Simulation summary

| formula | system | functional | remark | result |
|---|---|---|---|---|
| a-Al2O3 (7.2 OH/nm²) | reaction [C4H9O3P]H* + MoF6 → [C4H9O3P]MoF5* + HF at a full inhibitor layer of butylphosphonic acid (bound by BuPO3H2 + OH* → PC4H10O3* + H2O; 5.4 per nm²), less one molecule per cell,, simulation cell cross-section 1.11 nm² | r2SCAN+rVV10 | not checked against measurements; from a constrained structure, not a true saddle; one patch of a glass that a learned potential made; the reference layer relaxed to a lower form; the slab has a lower form | transition-state energy relative to the separated reactants -0.33 eV; reaction barrier from the adsorbed state 0.64 eV |
| amorphous SiO2 with 4.1 OH per nm² | reaction O-[C5H13O2Si]* + Hf(MeCp)2Me(OMe) → O-Hf(MeCp)2(OMe)* + [C5H13O2Si]Me (Hf(MeCp)2Me(OMe) = methoxo(methyl)bis(methylcyclopentadienyl)hafnium) at a full inhibitor layer of trimethoxy(propyl)silane (bound by Si(nPr)(OMe)3 + H* → SiC5H13O2* + CH4O; 2.8 per nm²), 1.45 nm² cell | optB88-vdW//r2SCAN+rVV10 | not checked against measurements; from a constrained structure, not a true saddle; one patch of a glass that a learned potential made; the slab has a lower form | transition-state energy relative to the separated reactants 2.92 eV; reaction barrier from the adsorbed state 3.92 eV |
| clean (0001) facet of Ru | reaction Ru(EtCp)2 → Ru(EtCp)* + EtCp* (Ru(EtCp)2 = bis(ethylcyclopentadienyl)ruthenium), simulation cell cross-section 1.01 nm² | RPBE//r2SCAN+rVV10 | r2SCAN+rVV10 missed its lab check on barriers; a higher saddle may lie on the way; a structure isn't fully relaxed | transition-state energy relative to the separated reactants 1.69 eV |
| a-Si3N4 with an areal density of 4.3 per nm² for NH2 and 4.3 per nm² for NH | reaction Mo(CO)6 → Mo(CO)5* + CO at a full inhibitor layer of butylamine (bound by BuNH2 → C4H11N*; 1.7 per nm²), simulation cell cross-section 1.16 nm² | optB88-vdW//r2SCAN+rVV10 | not checked against measurements; its edge-sharing tetrahedra may be unusually reactive; one patch of a glass that a learned potential made; the reference layer relaxed to a lower form; the slab has a lower form | transition-state energy relative to the separated reactants 0.26 eV; reaction barrier from the adsorbed state 1.04 eV; shift of the transition-state energy by the inhibitor, inhibited less uninhibited surface, each at its best site -0.17 eV; ΔE_r for forming the adsorbed products from the non-interacting reactants -0.48 eV; energy of the separated products relative to the separated reactants -0.16 eV |
| clean (110) facet of W | reaction MoO2(acac)2 → C10H13MoO6* + H* (by C-H scission; MoO2(acac)2 = bis(acetylacetonato)dioxomolybdenum) at a full inhibitor layer of aniline (bound by aniline → C6H6N* + ½ H2; 2.0 per nm²), simulation cell cross-section 1.48 nm² | r2SCAN+rVV10 | not checked against measurements | transition-state energy relative to the separated reactants -2.81 eV; reaction barrier from the adsorbed state 1.73 eV; shift of the transition-state energy by the inhibitor, inhibited less uninhibited surface, each at its best site 3.49 eV; ΔE_r for forming the adsorbed products from the non-interacting reactants -4.36 eV |
| amorphous HfO2 | reaction Hf-O + H2 → Hf-H + H-O of one molecule with one Hf-O bond, at one 2 Å bond picked as typical, with the attacked Hf bonded to 5 O, and the leaving O to 4 Hf at angles of 102°, 108° and 123° to the bond | r2SCAN on r2SCAN+rVV10 geometries | barely checked against measurements; a learned potential made the glass; other bonds change too; probably about 0.2 eV too low, to judge by coupled cluster on molecules; the search is unsure in glasses with a metal; the attacked bond doesn't fully break; a higher saddle may lie on the way | energy of the transition state with respect to the separated reactants (free molecule and glass) 2.10 eV |